Crystal & Symmetry & Functional & Remark & Result \\
\hline
Ti$_{2}$AuGa & I-4m2, No. 119 & r²SCAN & the magnetic order is undecided & highest magnetic moment on any atom 0.96 Bohr magnetons; μ_0M_s 0.37 T; abs((N_↑ − N_↓)/(N_↑ + N_↓)) at E$_{F}$ 36 %; energy change from FM to the most stable non-FM ordering 3 meV per magnetic atom \\
Y$_{3}$MgSn$_{2}$ & Pmmn, No. 59 & r²SCAN & the magnetic order is undecided & highest magnetic moment on any atom 0.19 Bohr magnetons; μ_0M_s 0.05 T; abs((N_↑ − N_↓)/(N_↑ + N_↓)) at E$_{F}$ 27 %; energy change from FM to the most stable non-FM ordering 3 meV per magnetic atom \\
FeInHf$_{2}$O$_{6}$ & P2$_{1}$/c, No. 14 & r2SCAN+U & - & highest magnetic moment on any atom 3.42 Bohr magnetons; μ_0M_s 0.00 T; energy change from FM to the most stable non-FM ordering -27 meV per magnetic atom \\
Zn$_{2}$MnO$_{3}$ & Cm, No. 8 & r2SCAN+U & - & highest magnetic moment on any atom 4.00 Bohr magnetons; μ_0M_s 0.00 T; energy change from FM to the most stable non-FM ordering -81 meV per magnetic atom \\
Y2NiFeO6 & P21/c & r2SCAN+U & - & highest magnetic moment on any atom 3.72 Bohr magnetons; μ_0M_s 0.64 T; abs((N_↑ − N_↓)/(N_↑ + N_↓)) at E$_{F}$ 100 %; energy change from FM to the most stable non-FM ordering 4 meV per magnetic atom \\
Ni$_{2}$VSb & P6$_{3}$/mmc, No. 194 & r²SCAN & - & highest magnetic moment on any atom 1.87 Bohr magnetons; μ_0M_s 0.00 T; abs((N_↑ − N_↓)/(N_↑ + N_↓)) at E$_{F}$ 0.00 %; energy change from FM to the most stable non-FM ordering -132 meV per magnetic atom \\
Ca$_{2}$RhO$_{5}$ & Pnma, No. 62 & r²SCAN & - & highest magnetic moment on any atom 1.14 Bohr magnetons; μ_0M_s 0.00 T; energy change from FM to the most stable non-FM ordering -17.3 meV per magnetic atom \\
SrY$_{2}$NiO$_{5}$ & Pnma, No. 62 & r2SCAN+U & - & highest magnetic moment on any atom 1.63 Bohr magnetons; μ_0M_s 0.00 T; energy change from FM to the most stable non-FM ordering -31 meV per magnetic atom \\
CaSmNiFeO$_{6}$ & R3, No. 146 & r2SCAN+U & 4f moments left out & highest magnetic moment on any atom 3.21 Bohr magnetons; μ_0M_s 0.54 T; abs((N_↑ − N_↓)/(N_↑ + N_↓)) at E$_{F}$ 100 %; energy change from FM to the most stable non-FM ordering 28 meV per magnetic atom \\
NiAuO$_{2}$(NO$_{3}$) & C2, No. 5 & r2SCAN+rVV10 & the magnetic order is undecided & highest magnetic moment on any atom 1.35 Bohr magnetons; μ_0M_s 0.08 T; abs((N_↑ − N_↓)/(N_↑ + N_↓)) at E$_{F}$ 100 %; energy change from FM to the most stable non-FM ordering 0.0 meV per magnetic atom \\
Co$_{8}$Ge & R-3, No. 148 & r²SCAN & - & highest magnetic moment on any atom 1.97 Bohr magnetons; μ_0M_s 1.71 T; abs((N_↑ − N_↓)/(N_↑ + N_↓)) at E$_{F}$ 67 %; energy change from FM to the most stable non-FM ordering 220 meV per magnetic atom \\
Ti$_{2}$O$_{3}$ & Ia-3, No. 206 & r²SCAN & - & highest magnetic moment on any atom 0.69 Bohr magnetons; μ_0M_s 0.43 T; abs((N_↑ − N_↓)/(N_↑ + N_↓)) at E$_{F}$ 95 %; energy change from FM to the most stable non-FM ordering 33 meV per magnetic atom \\
Y$_{2}$ZnRuO$_{6}$ & P2$_{1}$, No. 4 & r²SCAN & - & highest magnetic moment on any atom 1.14 Bohr magnetons; μ_0M_s 0.00 T; energy change from FM to the most stable non-FM ordering -20 meV per magnetic atom \\
ScFe2Ge & P63/mmc & GGA-PBEsol & - & highest magnetic moment on any atom 1.67 Bohr magnetons; μ_0M_s 0.60 T; abs((N_↑ − N_↓)/(N_↑ + N_↓)) at E$_{F}$ 31 %; energy change from FM to the most stable non-FM ordering 27 meV per magnetic atom \\
FeScAlCrTe$_{6}$ & Cm, No. 8 & r2SCAN+rVV10 & - & highest magnetic moment on any atom 3.40 Bohr magnetons; μ_0M_s 0.00 T; energy change from FM to the most stable non-FM ordering -127 meV per magnetic atom \\
FeCoRu$_{2}$As$_{8}$ & P2/m, No. 10 & r²SCAN & - & highest magnetic moment on any atom 0.97 Bohr magnetons; μ_0M_s 0.00 T; abs((N_↑ − N_↓)/(N_↑ + N_↓)) at E$_{F}$ 0.00 %; energy change from FM to the most stable non-FM ordering -5 meV per magnetic atom \\